| Crystal | Space group | Method | Result |
|---|---|---|---|
| tetragonal N2OZr2 | I4/mmm | PBEsol | computed energy gap 1.54 eV |
| Sr2Y2CuAgSe6 | Amm2 | HSE06 | atomic volume 25.2 Å^3/atom |